First-principles data

| Formula | Symmetry | Case | Functional | Remark | Electron work function [eV] |
|---|---|---|---|---|---|
| Fe6SiGe2 | P-62m | (10-10) surface, 16.7 Å film | HSE | - | 4.52 |
| ZrPtPd2 (001) surface | Cmcm, no. 63 | slab thickness = 4.6 Å | SOGGA | - | 4.86 |
| Zr2Co2Al (100) surface | Immm, no. 71 | slab thickness = 6.0 Å | GGA-PBEsol | - | 4.38 |
| RhAs | - | (100) film, about 11 Å thick, with Sb for the outermost As | LDA | - | 4.73 |
| V3CrAl2C2 (11-20) surface | P3m1, no. 156 | slab thickness = 4.3 Å | GGA-PBEsol | - | 4.17 |
| NbAu2Ag | R3m | (11-20) surface, 5.8 Å film | GGA-PBEsol | - | 4.56 |
| HfRuFeGa | F-43m | (110) surface, 4.3 Å film | HISS | - | 3.84 |
| Pt3Ni7 (110) surface | Pmm2, no. 25 | slab thickness = 6.3 Å | r²SCAN | - | 4.99 |
| MgSc4C2S (11-20) surface | P-6m2, no. 187 | slab thickness = 5.0 Å | GGA-PBEsol | - | 3.14 |
| Co4AgSe8 (001) surface | F-43m, no. 216 | slab thickness = 10.0 Å | HSE12 | - | 5.90 |
| Mn3Ir (111) surface | Pm-3m, no. 221 | slab thickness = 8.2 Å | HISS | doubtful: the run may have ended in a false, metastable or unconverged electronic or spin state | 5.14 |
| B3N2As (100) surface | I-4m2, no. 119 | slab thickness = 4.2 Å | PBEsol+D3(BJ) | doubtful | 4.87 |
| CoTeI | - | neutral tellurium antisite on the iodine site (Te_I) in a sheet, 36-site supercell | HSE | doubtful | 5.85 |
| Hf2Rh6C | Fm-3m | (111) surface, 13.7 Å film | HSE | - | 5.11 |
| MnNi2Al3 (110) surface | P4/mmm, no. 123 | slab thickness = 4.0 Å | optPBE-vdW | - | 4.74 |
| Ba3Al2GeSi (010) surface | Imm2, no. 44 | slab thickness = 12.5 Å | HISS | - | 3.12 |
| BaPt2Zn4 | P42/mnm | (100) surface, 3.9 Å film | r²SCAN | - | 4.18 |
| hafnium(IV) sulfide | - | hafnium-site niobium (Nb_Hf) in a sheet, site fraction 1/16 | TM | - | 5.45 |
| Au4Ag5In (100) surface | C2/m, no. 12 | slab thickness = 21.7 Å | r²SCAN | doubtful: the k-mesh, or the interpolation on it, may be too coarse | 4.40 |
| TiNbC (11-20) surface | R3m, no. 160 | slab thickness = 4.6 Å | AM05 | doubtful | 2.79 |
| Ba8ZnGa2 (010) surface | C2/m, no. 12 | slab thickness = 8.6 Å | r²SCAN | - | 2.40 |
| La3Zn2Ga (100) surface | Cmmm, no. 65 | slab thickness = 5.2 Å | GGA-PBEsol | - | 2.82 |
| D019 Fe3Ge (10-10) surface | - | slab thickness = 8.8 Å | GGA-PBEsol | - | 4.71 |
| Ag2CuAl4 (010) surface | Imm2, no. 44 | slab thickness = 7.7 Å | HSE | doubtful: the cells may differ in a second way, such as a distortion that only some of them made, so their differences needn't come from the stated change | 4.40 |